Relaxed structures from a DFT study of the ligand transfer O* + PCl3 → O-PCl2* + Cl*, which hands Cl to a top Mg atom (originally bonded to 5 O) on bare MgO(100)

They can include metastable forms and reference structures, such as a clean host or a free molecule. Learned potentials proposed many of the starting structures, and made any amorphous part.

A slab (Cl3Mg48O48P), relaxed in r2SCAN+rVV10 with the first 32 atoms held:
100
Lattice="11.8655 0 0 0 11.8655 0 0 0 20" pbc="T T F"
O 1.464 1.476 6
O 4.431 1.476 6
O 7.397 1.476 6
O 10.364 1.476 6
Mg 2.948 2.96 6.04
Mg 5.915 2.96 6.04
Mg 8.881 2.96 6.04
Mg 11.847 2.96 6.04
O 1.464 4.442 6
O 4.431 4.442 6
O 7.397 4.442 6
O 10.364 4.442 6
Mg 2.948 5.926 6.04
Mg 5.915 5.926 6.04
Mg 8.881 5.926 6.04
Mg 11.847 5.926 6.04
O 1.464 7.408 6
O 4.431 7.408 6
O 7.397 7.408 6
O 10.364 7.408 6
Mg 2.948 8.892 6.04
Mg 5.915 8.892 6.04
Mg 8.881 8.892 6.04
Mg 11.847 8.892 6.04
O 1.464 10.375 6
O 4.431 10.375 6
O 7.397 10.375 6
O 10.364 10.375 6
Mg 2.948 11.859 6.04
Mg 5.915 11.859 6.04
Mg 8.881 11.859 6.04
Mg 11.847 11.859 6.04
Mg 7.392 1.481 8.004
Mg 1.467 1.476 8.115
Mg 10.36 1.485 8.145
O 2.952 2.961 8.116
O 11.845 2.956 8.116
Mg 1.464 4.445 8.119
Mg 10.37 4.45 8.121
Mg 4.423 4.45 8.122
O 2.946 5.928 8.111
O 5.913 5.922 8.116
O 8.879 5.925 8.115
O 11.854 5.933 8.105
Mg 1.465 7.408 8.111
Mg 4.428 7.409 8.119
Mg 7.397 7.407 8.115
Mg 10.367 7.407 8.119
O 2.941 8.885 8.105
O 5.917 8.894 8.116
O 8.884 8.899 8.115
O 11.847 8.892 8.113
Mg 1.467 10.372 8.119
Mg 4.424 10.369 8.121
Mg 7.389 10.379 8.145
Mg 10.376 10.364 8.116
O 2.949 11.859 8.115
O 11.841 11.855 8.116
O 5.948 0.023 8.174
O 8.851 0.022 8.161
Mg 4.44 1.472 8.152
O 5.942 2.931 8.171
O 8.85 2.926 8.174
Mg 7.401 4.434 8.152
O 1.464 1.475 10.229
O 4.446 1.484 10.215
O 10.348 1.455 10.218
Mg 2.93 2.96 10.203
Mg 11.862 2.966 10.211
O 1.468 4.443 10.229
O 7.39 4.429 10.215
O 4.398 4.476 10.221
O 10.41 4.486 10.178
Mg 2.94 5.933 10.2
Mg 5.913 5.944 10.203
Mg 8.887 5.938 10.21
Mg 11.856 5.933 10.195
O 1.464 7.409 10.228
O 4.431 7.406 10.229
O 7.398 7.41 10.229
O 10.364 7.414 10.229
Mg 2.94 8.883 10.195
Mg 5.908 8.877 10.211
Mg 8.882 8.871 10.201
Mg 11.854 8.884 10.202
O 4.387 10.329 10.178
O 1.459 10.375 10.229
O 7.419 10.391 10.218
O 10.386 10.353 10.235
Mg 8.976 11.763 10.232
Mg 0.002 11.857 10.201
Mg 2.935 11.852 10.21
Mg 5.806 3.069 10.31
Mg 9.002 3.081 10.371
Mg 5.792 11.737 10.371
O 7.434 1.442 10.996
P 7.419 1.457 12.609
Cl 9.144 3.158 12.833
Cl 5.716 11.595 12.832
Cl 5.927 2.948 12.952

A slab (Cl3Mg48O48P), relaxed in r2SCAN+rVV10 with the first 32 atoms held:
100
Lattice="11.8655 0 0 0 11.8655 0 0 0 20" pbc="T T F"
O 1.464 1.476 6
O 4.431 1.476 6
O 7.397 1.476 6
O 10.364 1.476 6
Mg 2.948 2.96 6.04
Mg 5.915 2.96 6.04
Mg 8.881 2.96 6.04
Mg 11.847 2.96 6.04
O 1.464 4.442 6
O 4.431 4.442 6
O 7.397 4.442 6
O 10.364 4.442 6
Mg 2.948 5.926 6.04
Mg 5.915 5.926 6.04
Mg 8.881 5.926 6.04
Mg 11.847 5.926 6.04
O 1.464 7.408 6
O 4.431 7.408 6
O 7.397 7.408 6
O 10.364 7.408 6
Mg 2.948 8.892 6.04
Mg 5.915 8.892 6.04
Mg 8.881 8.892 6.04
Mg 11.847 8.892 6.04
O 1.464 10.375 6
O 4.431 10.375 6
O 7.397 10.375 6
O 10.364 10.375 6
Mg 2.948 11.859 6.04
Mg 5.915 11.859 6.04
Mg 8.881 11.859 6.04
Mg 11.847 11.859 6.04
Mg 7.374 4.43 8.009
O 8.879 0.003 8.128
Mg 1.487 1.485 8.138
Mg 4.42 1.488 8.118
Mg 10.375 1.463 8.121
O 2.942 2.96 8.113
O 5.946 2.987 8.142
O 11.831 2.961 8.13
Mg 1.487 4.423 8.135
Mg 10.369 4.436 8.137
O 2.947 5.932 8.115
O 11.837 5.924 8.127
Mg 1.473 7.409 8.118
Mg 4.418 7.414 8.114
Mg 7.393 7.41 8.13
Mg 10.391 7.43 8.104
O 2.946 8.891 8.11
O 5.92 8.882 8.12
O 8.884 8.885 8.122
O 11.85 8.896 8.111
Mg 1.469 10.381 8.112
Mg 4.425 10.382 8.116
Mg 7.395 10.38 8.112
Mg 10.37 10.383 8.121
O 2.935 11.842 8.1
O 5.929 11.847 8.105
O 11.843 11.858 8.118
Mg 7.365 1.491 8.159
O 8.85 2.99 8.175
Mg 4.428 4.411 8.15
O 5.953 5.912 8.154
O 8.859 5.9 8.157
O 4.416 1.383 10.108
O 1.452 1.466 10.24
O 10.378 1.455 10.242
Mg 8.953 2.844 10.248
Mg 0.012 2.949 10.216
O 1.45 4.446 10.248
O 4.462 4.492 10.167
Mg 0.022 5.931 10.21
Mg 2.938 5.912 10.205
Mg 5.791 6.018 10.24
Mg 9.022 6.06 10.188
O 1.47 7.41 10.231
O 4.41 7.443 10.224
O 7.413 7.372 10.243
O 10.406 7.448 10.222
Mg 0.003 8.907 10.198
Mg 2.945 8.9 10.199
Mg 5.904 8.912 10.202
Mg 8.889 8.923 10.201
O 1.465 10.371 10.229
O 4.432 10.357 10.224
O 7.399 10.368 10.233
O 10.364 10.378 10.237
Mg 5.893 11.84 10.19
Mg 8.875 11.841 10.211
Mg 2.948 11.856 10.203
Mg 11.862 11.855 10.208
O 7.386 1.501 10.271
O 10.315 4.445 10.256
Mg 2.955 2.936 10.436
Mg 5.703 2.84 10.515
O 7.374 4.446 10.849
P 7.831 4.954 12.297
Cl 4.163 2.794 12.679
Cl 6.058 5.702 13.074
Cl 8.05 3.158 13.304

A slab (Cl3Mg48O48P), relaxed in r2SCAN+rVV10 with the first 32 atoms held:
100
Lattice="11.8655 0 0 0 11.8655 0 0 0 20" pbc="T T F"
O 1.464 1.476 6
O 4.431 1.476 6
O 7.397 1.476 6
O 10.364 1.476 6
Mg 2.948 2.96 6.04
Mg 5.915 2.96 6.04
Mg 8.881 2.96 6.04
Mg 11.847 2.96 6.04
O 1.464 4.442 6
O 4.431 4.442 6
O 7.397 4.442 6
O 10.364 4.442 6
Mg 2.948 5.926 6.04
Mg 5.915 5.926 6.04
Mg 8.881 5.926 6.04
Mg 11.847 5.926 6.04
O 1.464 7.408 6
O 4.431 7.408 6
O 7.397 7.408 6
O 10.364 7.408 6
Mg 2.948 8.892 6.04
Mg 5.915 8.892 6.04
Mg 8.881 8.892 6.04
Mg 11.847 8.892 6.04
O 1.464 10.375 6
O 4.431 10.375 6
O 7.397 10.375 6
O 10.364 10.375 6
Mg 2.948 11.859 6.04
Mg 5.915 11.859 6.04
Mg 8.881 11.859 6.04
Mg 11.847 11.859 6.04
Mg 4.432 7.402 8.005
Mg 1.469 1.481 8.124
Mg 4.451 1.498 8.134
Mg 7.385 1.493 8.138
Mg 10.361 1.476 8.116
O 2.943 2.971 8.123
O 5.915 2.969 8.105
O 8.896 2.952 8.107
O 11.848 2.957 8.112
Mg 1.456 4.425 8.117
Mg 7.407 4.397 8.118
Mg 10.361 4.432 8.121
O 8.878 5.933 8.117
O 11.851 5.928 8.119
Mg 1.458 7.41 8.131
Mg 7.396 7.404 8.138
Mg 10.358 7.406 8.115
O 8.87 8.888 8.125
O 11.85 8.893 8.12
Mg 1.453 10.393 8.117
Mg 4.431 10.39 8.136
Mg 7.409 10.397 8.118
Mg 10.361 10.383 8.12
O 2.941 11.848 8.114
O 5.915 11.843 8.118
O 8.888 11.852 8.11
O 11.847 11.857 8.116
Mg 4.445 4.422 8.15
O 2.964 5.964 8.153
O 5.891 5.957 8.152
O 2.975 8.864 8.164
O 5.883 8.863 8.166
Mg 2.951 0.027 10.204
Mg 5.92 0.04 10.22
Mg 8.886 0.006 10.205
Mg 11.841 0.007 10.206
O 7.422 1.45 10.202
O 1.464 1.478 10.233
O 4.415 1.459 10.193
O 10.373 1.473 10.23
Mg 2.973 2.946 10.238
Mg 8.879 2.94 10.221
Mg 11.842 2.949 10.205
O 1.431 4.423 10.229
O 7.471 4.42 10.179
O 10.375 4.441 10.229
O 4.4 4.534 10.208
Mg 6.054 5.747 10.204
Mg 2.822 5.832 10.233
Mg 8.904 5.902 10.206
Mg 11.819 5.916 10.202
O 1.476 7.419 10.228
O 10.355 7.408 10.236
Mg 8.894 8.898 10.209
Mg 11.822 8.898 10.201
Mg 2.853 8.992 10.237
Mg 6.002 9.017 10.243
O 1.441 10.396 10.239
O 4.423 10.353 10.229
O 7.423 10.393 10.231
O 10.364 10.371 10.234
O 7.345 7.407 10.255
Mg 5.933 2.913 10.522
O 4.377 7.467 10.786
P 4.846 6.985 12.243
Cl 5.815 3.075 12.863
Cl 3.016 6.521 13.118
Cl 5.274 8.831 13.132

A slab (Cl3Mg48O48P), relaxed in r2SCAN+rVV10 with the first 32 atoms held:
100
Lattice="11.8655 0 0 0 11.8655 0 0 0 20" pbc="T T F"
O 1.464 1.476 6
O 4.431 1.476 6
O 7.397 1.476 6
O 10.364 1.476 6
Mg 2.948 2.96 6.04
Mg 5.915 2.96 6.04
Mg 8.881 2.96 6.04
Mg 11.847 2.96 6.04
O 1.464 4.442 6
O 4.431 4.442 6
O 7.397 4.442 6
O 10.364 4.442 6
Mg 2.948 5.926 6.04
Mg 5.915 5.926 6.04
Mg 8.881 5.926 6.04
Mg 11.847 5.926 6.04
O 1.464 7.408 6
O 4.431 7.408 6
O 7.397 7.408 6
O 10.364 7.408 6
Mg 2.948 8.892 6.04
Mg 5.915 8.892 6.04
Mg 8.881 8.892 6.04
Mg 11.847 8.892 6.04
O 1.464 10.375 6
O 4.431 10.375 6
O 7.397 10.375 6
O 10.364 10.375 6
Mg 2.948 11.859 6.04
Mg 5.915 11.859 6.04
Mg 8.881 11.859 6.04
Mg 11.847 11.859 6.04
Mg 7.38 4.421 8.014
Mg 1.472 1.471 8.119
Mg 4.44 1.478 8.115
Mg 10.368 1.465 8.118
O 2.938 2.969 8.111
O 5.942 2.989 8.129
O 11.836 2.963 8.12
Mg 1.473 4.438 8.116
Mg 10.365 4.436 8.133
O 2.956 5.925 8.125
O 11.841 5.928 8.12
Mg 1.474 7.413 8.12
Mg 4.421 7.415 8.122
Mg 7.391 7.411 8.136
Mg 10.388 7.435 8.102
O 2.948 8.888 8.116
O 5.916 8.879 8.125
O 8.881 8.884 8.123
O 11.852 8.897 8.11
Mg 1.469 10.379 8.111
Mg 4.432 10.389 8.127
Mg 7.387 10.389 8.124
Mg 10.366 10.384 8.118
O 2.933 11.844 8.098
O 5.918 11.851 8.118
O 8.884 11.861 8.118
O 11.845 11.858 8.112
Mg 7.367 1.486 8.159
O 8.859 2.993 8.166
Mg 4.448 4.41 8.163
O 5.946 5.898 8.175
O 8.857 5.904 8.153
O 4.36 1.433 10.108
O 1.45 1.475 10.226
O 7.421 1.485 10.208
O 10.39 1.456 10.23
Mg 2.939 2.934 10.214
Mg 0.001 2.952 10.205
O 1.457 4.442 10.233
O 10.332 4.456 10.239
Mg 0.016 5.933 10.202
Mg 2.932 5.917 10.211
Mg 9.024 6.072 10.18
O 1.47 7.409 10.235
O 4.411 7.428 10.239
O 7.404 7.371 10.246
O 10.408 7.455 10.215
Mg 2.945 8.903 10.206
Mg 5.906 8.918 10.211
Mg 8.886 8.93 10.205
Mg 11.864 8.911 10.197
O 1.462 10.374 10.229
O 4.427 10.365 10.235
O 7.397 10.365 10.24
O 10.364 10.38 10.232
Mg 8.87 11.845 10.206
Mg 2.943 11.856 10.199
Mg 11.855 11.856 10.201
Mg 5.889 0.004 10.288
Mg 8.958 2.838 10.259
O 4.446 4.442 10.255
Mg 5.8 5.999 10.261
Mg 5.767 2.782 10.596
O 7.407 4.433 10.843
P 7.946 4.954 12.261
Cl 5.495 1.952 12.831
Cl 8.636 3.21 13.136
Cl 6.182 5.392 13.243

A slab (Cl3Mg48O48P), relaxed in r2SCAN+rVV10 with the first 32 atoms held:
100
Lattice="11.8655 0 0 0 11.8655 0 0 0 20" pbc="T T F"
O 1.464 1.476 6
O 4.431 1.476 6
O 7.397 1.476 6
O 10.364 1.476 6
Mg 2.948 2.96 6.04
Mg 5.915 2.96 6.04
Mg 8.881 2.96 6.04
Mg 11.847 2.96 6.04
O 1.464 4.442 6
O 4.431 4.442 6
O 7.397 4.442 6
O 10.364 4.442 6
Mg 2.948 5.926 6.04
Mg 5.915 5.926 6.04
Mg 8.881 5.926 6.04
Mg 11.847 5.926 6.04
O 1.464 7.408 6
O 4.431 7.408 6
O 7.397 7.408 6
O 10.364 7.408 6
Mg 2.948 8.892 6.04
Mg 5.915 8.892 6.04
Mg 8.881 8.892 6.04
Mg 11.847 8.892 6.04
O 1.464 10.375 6
O 4.431 10.375 6
O 7.397 10.375 6
O 10.364 10.375 6
Mg 2.948 11.859 6.04
Mg 5.915 11.859 6.04
Mg 8.881 11.859 6.04
Mg 11.847 11.859 6.04
Mg 1.46 4.437 8.003
Mg 4.437 1.469 8.121
Mg 7.397 1.472 8.119
Mg 10.356 1.468 8.121
O 5.912 2.962 8.116
O 8.885 2.958 8.116
Mg 4.427 4.434 8.145
Mg 7.399 4.443 8.116
O 5.908 5.929 8.116
O 8.882 5.924 8.115
Mg 1.456 7.405 8.146
Mg 4.443 7.42 8.116
Mg 7.4 7.412 8.119
Mg 10.357 7.415 8.121
O 2.951 8.885 8.116
O 5.914 8.892 8.114
O 8.873 8.899 8.105
O 11.85 8.89 8.116
Mg 1.464 10.377 8.115
Mg 4.434 10.378 8.118
Mg 7.398 10.375 8.111
Mg 10.361 10.375 8.118
O 2.947 11.859 8.115
O 5.921 11.851 8.105
O 8.878 11.856 8.111
O 11.846 11.863 8.116
Mg 1.469 1.485 8.152
O 0.01 2.987 8.171
O 2.918 2.993 8.173
Mg 10.373 4.446 8.152
O 0.015 5.895 8.174
O 2.918 5.896 8.161
O 4.477 1.432 10.179
O 10.331 1.443 10.22
O 1.458 1.491 10.216
O 7.4 1.476 10.228
Mg 5.93 2.952 10.209
Mg 8.863 2.958 10.203
O 7.397 4.442 10.229
O 10.378 4.433 10.215
O 4.416 4.463 10.217
Mg 5.934 5.927 10.202
Mg 8.868 5.932 10.21
Mg 3.042 6.02 10.232
O 1.485 7.392 10.22
O 4.453 7.431 10.235
O 7.392 7.409 10.23
O 10.32 7.455 10.178
Mg 2.949 8.912 10.201
Mg 5.921 8.899 10.202
Mg 8.872 8.901 10.195
Mg 11.839 8.907 10.211
O 1.465 10.374 10.229
O 4.431 10.37 10.229
O 7.397 10.375 10.228
O 10.364 10.378 10.229
Mg 2.954 11.845 10.21
Mg 11.846 11.841 10.203
Mg 5.923 11.85 10.195
Mg 8.873 11.851 10.2
Mg 11.738 2.85 10.31
Mg 3.07 2.838 10.372
Mg 11.724 6.048 10.374
O 1.501 4.478 10.999
P 1.484 4.461 12.611
Cl 3.214 2.773 12.836
Cl 11.635 6.18 12.835
Cl 11.862 2.964 12.951

A slab (Cl3Mg48O48P), relaxed in r2SCAN+rVV10 with the first 32 atoms held:
100
Lattice="11.8655 0 0 0 11.8655 0 0 0 20" pbc="T T F"
O 1.464 1.476 6
O 4.431 1.476 6
O 7.397 1.476 6
O 10.364 1.476 6
Mg 2.948 2.96 6.04
Mg 5.915 2.96 6.04
Mg 8.881 2.96 6.04
Mg 11.847 2.96 6.04
O 1.464 4.442 6
O 4.431 4.442 6
O 7.397 4.442 6
O 10.364 4.442 6
Mg 2.948 5.926 6.04
Mg 5.915 5.926 6.04
Mg 8.881 5.926 6.04
Mg 11.847 5.926 6.04
O 1.464 7.408 6
O 4.431 7.408 6
O 7.397 7.408 6
O 10.364 7.408 6
Mg 2.948 8.892 6.04
Mg 5.915 8.892 6.04
Mg 8.881 8.892 6.04
Mg 11.847 8.892 6.04
O 1.464 10.375 6
O 4.431 10.375 6
O 7.397 10.375 6
O 10.364 10.375 6
Mg 2.948 11.859 6.04
Mg 5.915 11.859 6.04
Mg 8.881 11.859 6.04
Mg 11.847 11.859 6.04
Mg 1.47 1.476 8.007
Mg 7.38 1.496 8.132
Mg 10.351 1.474 8.136
O 5.907 2.96 8.104
O 8.899 2.959 8.119
Mg 1.475 4.442 8.137
Mg 4.468 4.441 8.133
Mg 7.377 4.431 8.134
Mg 10.332 4.463 8.107
O 2.94 5.921 8.12
O 5.914 5.937 8.11
O 8.884 5.938 8.104
O 11.85 5.917 8.123
Mg 1.468 7.404 8.115
Mg 4.441 7.402 8.122
Mg 7.393 7.405 8.116
Mg 10.355 7.409 8.118
O 2.947 8.895 8.119
O 5.915 8.892 8.114
O 8.88 8.892 8.114
O 11.848 8.896 8.12
Mg 1.468 10.37 8.133
Mg 4.449 10.367 8.118
Mg 7.394 10.378 8.123
Mg 10.347 10.362 8.115
O 5.907 11.85 8.118
O 8.897 11.852 8.116
O 0.011 0.019 8.166
O 2.913 0.014 8.155
Mg 4.457 1.492 8.152
O 0.006 2.934 8.154
O 2.912 2.93 8.165
Mg 5.938 0.015 10.226
O 4.382 1.445 10.207
O 7.426 1.454 10.185
O 10.409 1.475 10.248
Mg 8.824 2.971 10.232
Mg 11.707 3.088 10.189
O 4.438 4.492 10.202
O 7.42 4.472 10.184
O 10.334 4.482 10.22
Mg 2.966 5.94 10.208
Mg 5.928 5.916 10.226
Mg 8.859 5.934 10.2
Mg 11.837 5.948 10.206
O 1.464 7.402 10.236
O 4.43 7.415 10.231
O 7.398 7.418 10.23
O 10.366 7.412 10.231
Mg 2.959 8.868 10.202
Mg 5.923 8.885 10.206
Mg 8.866 8.884 10.204
Mg 11.842 8.865 10.2
O 4.449 10.348 10.236
O 10.342 10.346 10.231
O 1.47 10.388 10.229
O 7.397 10.372 10.231
Mg 11.752 11.741 10.246
Mg 3.049 11.762 10.231
Mg 8.853 11.858 10.206
Mg 3.099 3.051 10.253
O 1.458 4.394 10.254
Mg 5.962 2.972 10.507
O 1.455 1.434 10.765
P 1.052 1.888 12.257
Cl 6.075 2.95 12.873
Cl 0.56 0.035 13.105
Cl 2.912 2.267 13.051
